Simulation summary

alpha-molybdenum trioxide, Au dopant on a Mo site (Au_Mo)
functional: HSE06 hybrid DFT
remark: a further charge may be stable
highest stable charge: 1 e

HfZrO4 in Pc, Sc on Hf's site next to Ta on Hf's site, polar orthorhombic phase, Hf and Zr in alternate (001) planes, charge -1, spin 1/2, about C1 symmetry, nucleus: O with 1 Ta at 2.05 Å, 1 Zr at 2.13 Å and 1 Hf at 2.15 Å, 2.05 Å from the atom with the most spin
functional: r2SCAN on HSE06 geometries
remark: in a test radical the isotropic part was over 25% off the all-electron value
isotropic ¹⁷O hyperfine coupling a: 0.10 MHz
axial ¹⁷O hyperfine coupling b (A∥ = a + 2b): -2.95 MHz

Al(CH3)3 adsorbed on Al-terminated Al3Ti(110) precovered with 8.6 CH3 per nm², 1.4 nm² cell
functional: RPBE//rev-vdW-DF2
remark: the same calculation in rev-vdW-DF2 missed its lab check on clean surfaces; the surface itself rearranges; the layer rearranges into a lower form than its reference; an adsorbed state may be short-lived; it may split as it lands; the layer has a lower arrangement that the search missed; the layer is metastable; it binds differently on the clean surface
change in adsorption energy from the clean surface (positive if weaker): 0.19 eV

4H-silicon carbide, Ge–vacancy defect pair (Ge_Si–V_C), most stable configuration of each charge state
functional: r2SCAN meta-GGA
remark: not checked against measurements
transition level above valence band (+1/0): 1.43 eV
pressure coefficient of the transition level's height above the valence band (+1/0): -4 meV/GPa
pressure coefficient of the transition level's depth below the conduction band (+1/0): 6 meV/GPa

fragmentation of surface-bound Al(C2H5)3 into Al(C2H5)2 and C2H5 adsorbates on Al-terminated RuAl(100) after preadsorption of 11.2 × 10¹⁴ F atoms/cm², surface cell area 1.07 nm²
functional: optB88-vdW//rev-vdW-DF2
remark: the same calculation in rev-vdW-DF2 missed its lab check on clean surfaces' barriers; the layer rearranges into a higher form than its reference, and a lower one may exist; it may split as it lands
activation barrier from the adsorbed reactant: 0.06 eV

the reaction MoO2Br2* → MoOBr2* + O* on Mo(321) precovered with 7.2 CO per nm², 1.11 nm² cell
functional: harmonic transition-state theory on r2SCAN+rVV10//rev-vdW-DF2
remark: the same calculation in rev-vdW-DF2 missed its lab check on clean surfaces' barriers; the layer rearranges into a higher form than its reference, and a lower one may exist; may be too fast, as any rise to the separated fragments isn't counted
log10 of the reaction probability per collision from the gas (300 °C, if the layer doesn't block it): 0.0

interstitial H in a non-crystalline In-Ga-Zn mixed oxide (In:Ga:Zn = 1:4:1 by moles of metal), number of atoms: 174, sample index: 5
functional: HISS + transition-state theory with r2SCAN prefactors
remark: a learned potential made the glass; the activation energy is too high, to judge by measurements
log10 of the diffusivity's Arrhenius prefactor in cm²/s (charge +1, 100 to 400 °C): -0.7

orthorhombic hafnium oxide (HfO2) in #29, C–Ti defect pair (C_O–Ti_Hf), charge +1, spin 1/2, on the O site with 3 Hf at a mean 2.10 Å, about C1 symmetry, nucleus: Ti with 6 O at 1.92 to 2.20 Å and 1 C at 1.94 Å, part of the defect, 1.94 Å from the atom with the most spin
functional: r2SCAN on HSE06 geometries
remark: this charge is never the stable one; the electron may be partly the host's own
net spin on the atom (in its Voronoi cell): 0.129 electrons

gaseous Mg(SH), name: (sulfanyl)magnesium
functional: binary-encounter-Bethe (BEB) theory on G0W0 levels//ωB97X-D3(BJ)
remark: not checked against measurements
total electron-impact ionization cross section at 50 eV: 8.49 Å²
total electron-impact ionization cross section at 70 eV: 8.11 Å²
total electron-impact ionization cross section at 100 eV: 7.24 Å²
total electron-impact ionization cross section at 200 eV: 5.10 Å²
total electron-impact ionization cross section at 500 eV: 2.74 Å²
total electron-impact ionization cross section at 1000 eV: 1.60 Å²

a single Sb adatom on bare AlN(10-10)
functional: transition-state theory on rev-vdW-DF2 with r2SCAN+rVV10's prefactor
remark: the same calculation in r2SCAN+rVV10 missed its lab check on barriers
rate per path of hopping in the easiest direction (25 °C): 300 s⁻¹
rate per path of hopping in the easiest direction (100 °C): 29000 s⁻¹
rate per path of hopping in the easiest direction (250 °C): 5.4e+06 s⁻¹
rate per path of hopping in the easiest direction (400 °C): 9.7e+07 s⁻¹

splitting of SiF3-OH at its Si-O bond by H2PO4⁻ dissolved in water, 1 M etchant, 3 more waters treated explicitly, associative channel
functional: B3LYP-D4/C-PCM
remark: this method missed its lab check
Gibbs energy rise at 25 °C (between the two points that set ωB97M-V's barrier): 43.6 kJ/mol

diamond-cubic Ge in Fd-3m, Fe on Ge's site, at the measured lattice, charge -2, spin 2, about D2d symmetry, nucleus: Ge with 4 Ge at 2.44 to 2.45 Å, 7.99 Å from the atom with the most spin, mean of 4 alike
functional: HSE06 hybrid DFT
net spin on the atom (in its Voronoi cell): 0.003 electrons
net p spin on the atom (in its PAW sphere): 0.001 electrons

gaseous IrCl4, name: iridium tetrachloride
functional: binary-encounter-Bethe (BEB) theory on G0W0 levels//ωB97X-D3(BJ)
remark: not checked against measurements
total electron-impact ionization cross section at 12 eV: 0.331 Å²
total electron-impact ionization cross section at 15 eV: 2.77 Å²
total electron-impact ionization cross section at 20 eV: 7.53 Å²
total electron-impact ionization cross section at 30 eV: 13.7 Å²
total electron-impact ionization cross section at 50 eV: 18.5 Å²
total electron-impact ionization cross section at 70 eV: 19.3 Å²

H/Si(100)-(2×1) at 1 ML coverage (one H on each dimerized Si), band of the C-C stretch of CH bonded to two C (mixed with the bend of CH bonded to two C; the 2nd highest in wavenumber of 3 such; one mode per cell) at the reacting site after the step Si-H* + CoCp2 → Si-C5H5* + CoH(C5H5), cell area 1.2 nm²
functional: DFT (PBEsol)
remark: the product may have lower forms
harmonic wavenumber: 1446 cm-1

amorphous Si3N4 surface bearing 4.3 F nm⁻² and 4.3 NH nm⁻², C atom (bonded to 3 H and C) of intact adsorbed EtOH, coverage 0.86 × 10¹⁴ cm⁻²
functional: HSE06 ΔSCF on r2SCAN+rVV10 geometries
remark: its lab check passed, but had no case like this; one small patch, and a learned potential made the glass; the surface is metastable, as it has a lower form
core-level C 1s binding energy (from the vacuum level of the adsorbate-free surface, calibrated to one measured line): 290.79 eV

hydroxylated (0001) slab of wurtzite ZnO (bridging OH: 5.6 nm⁻²), Cl atom (in Cl4Ta; bonded to Ta; Cl-Ta 2.33 Å; one of 2 alike) of reacted TaCl5 (split into Cl4Ta (on O and Zn) and Cl (on Zn)), coverage 0.92 × 10¹⁴ cm⁻²
functional: PBEsol ΔSCF on r2SCAN+rVV10 geometries
remark: its lab check passed, but had no case like this; the slab has an unscreened polarization field; the slab's own field lowers the top's lines by roughly 0.2 eV against the substrate's; other products may be lower
core-level Cl 2p3/2 binding energy (from the vacuum level of the adsorbate-free surface, calibrated to one measured line): 201.94 eV